First-principles data

When Mg on Hf's site next to Ta on Hf's site in monoclinic HfO2 (P21/c) (charge -2, spin 1/2, about C1 symmetry, nucleus: Hf with 7 O at 2.06 to 2.24 Å, 3.44 Å from the atom with the most spin) is calculated with PBEsol on HSE06 geometries (remark: hardly checked against measurements for such a metal; the isotropic part lacks core polarization), the isotropic component of the ¹⁷⁷Hf hyperfine tensor is 15.2 MHz and the ¹⁷⁷Hf dipolar HFC A_dip (A∥ = A_iso + 2A_dip) is 0.74 MHz.